Calculated properties

With r²SCAN, we obtain for Ti-site In in C15 Co2Ti in Fd-3m, no. 227 (1 in every 8 substituted) a substitution energy of 1.13 eV.
Calculations on As substituting for Ti in MoSi2-type Ti2Pd in I4/mmm (1 in 18) with SG4 (remark: doubtful: it includes the strain energy of another functional's geometry) yield a substitution energy of -0.55 eV.